Computed values

At the rev-vdW-DF2 level, fergusonite LaNbO4 [C2/c] (remark: doubtful: it includes the strain energy of another functional's geometry) shows a formation enthalpy of -3.3 eV/atom. According to PET-OMat-S (machine-learned potential), TiAl$_{2}$ [Cmmm, orthorhombic] (remark: without LO-TO splitting) has a highest-frequency Γ mode without LO–TO splitting of 346 1/cm.